First-principles data

Calculations on SbSiSe3 (R-3) with r²SCAN+rVV10 yield an energy above the ground-state hull of 24 meV atom⁻¹, an atomisation energy per atom of 3.52 eV per atom, a crystal density of 4.86 g/cm³ and a formation energy with SOC of -0.369 eV per atom. With r²SCAN, we obtain for AlAsO4 (P3121) an rms vibrational amplitude of aluminum in the c direction at 298 K of 0.101 Å, a 298 K rms displacement ⟨u_⊥c²⟩^(1/2) of aluminum atoms of 0.095 Å, an rms vibrational amplitude of arsenic in the c direction at 298 K of 0.097 Å, a 298 K rms displacement ⟨u_⊥c²⟩^(1/2) of arsenic atoms of 0.092 Å, an rms vibrational amplitude of oxygen in the c direction at 298 K of 0.125 Å and a 298 K rms displacement ⟨u_⊥c²⟩^(1/2) of oxygen atoms of 0.123 Å. Calculations on Ca2TiO4 (Pnma, no. 62) with r²SCAN yield a r.m.s. amplitude of vibration of calcium parallel to the a axis at 298 K of 0.089 Å, an RMS atomic displacement (Ca, b axis, 298 K) of 0.083 Å, an rms vibrational amplitude of calcium in the c direction at 298 K of 0.080 Å, a r.m.s. amplitude of vibration of titanium parallel to the a axis at 298 K of 0.077 Å, an RMS atomic displacement (Ti, b axis, 298 K) of 0.076 Å and an rms vibrational amplitude of titanium in the c direction at 298 K of 0.061 Å. Calculations on Na3WO4Cl (P4/nmm, no. 129) with r²SCAN yield an ε∞ of 2.54, an ε_ionic of 3.15, a RI of 1.59, a double refraction of 0.001, a R (below Eg) of 0.052 and a clamped-ion polarisability of 12.0 Å³ per formula unit. With r²SCAN+rVV10, we obtain for BaYCuTe3 (Cmcm, no. 63) a specific heat at constant volume at 298 K of 0.217 J/g·K. Calculations on alpha-Mg2V2O7 (600 K) with r²SCAN yield a phonon frequency below which 50% of the heat is carried of 74 cm⁻¹ and a phonon frequency below which 90% of the heat is carried of 171 cm⁻¹. Calculations on Cs2Ag2ZrTe4 (C222) with r²SCAN+rVV10 yield a r.m.s. amplitude of vibration of cesium parallel to the a axis at 298 K of 0.161 Å, an RMS atomic displacement (Cs, b axis, 298 K) of 0.167 Å, an rms vibrational amplitude of cesium in the c direction at 298 K of 0.154 Å, a r.m.s. amplitude of vibration of silver parallel to the a axis at 298 K of 0.146 Å, an RMS atomic displacement (Ag, b axis, 298 K) of 0.172 Å and an rms vibrational amplitude of silver in the c direction at 298 K of 0.144 Å. With r²SCAN+U and HSE06, we obtain for AlMoO(PO4)2 (P4/ncc, no. 130) a frequency of the most intense IR-active phonon of 976 cm⁻¹, a band strength A of the most intense IR absorption of 5045 km/mol, a total infrared intensity of 12689 km/mol and a maximum polar-mode LO frequency ωLO of 1242 cm⁻¹.